{"compound": "1T-TiSe₂", "system": "S-on-Se substitution, 1 out of 18", "method": "r²SCAN+D3(BJ)", "average DOS within approximately ±0.4 eV of the Fermi level [states/eV per atom]": 0.231}
{"compound": "Mg2OsH6", "space_group": "Fm-3m", "system": "(111) surface, 7.6 Å film", "method": "GGA-PBEsol", "surface energy γ [J/m²]": 0.55}